| crystal | space group | system | method | remark | result |
|---|---|---|---|---|---|
| Ge2SiN4 | Fd-3m | under biaxial strain of +2% in the (111) plane | r2SCAN | - | lattice parameter along the a axis 8.149 Å; D_calc 5.632 g/cc; average nearest-neighbor distance ⟨d_NN⟩ 1.869 Å; minimum distance from Ge to its nearest neighbors 2.005 Å; longest Ge bond length in the first coordination shell 2.008 Å; strain along the (111) plane normal -0.552 % |
| LaRuRh intermetallic | Imma | - | r2SCAN | - | formation energy per atom -0.45 eV/atom |
| palladium platinum antimonide (PdPtSb2) | P-3m1 | - | r2SCAN | doubtful | mean Fermi velocity ⟨v_F⟩ 7.488 10⁵ m/s |
| Nb3SeS8 | C2/m | - | rVV10 | - | electronic density of states near the Fermi level (within about 0.4 eV) 0.575 states/eV per atom |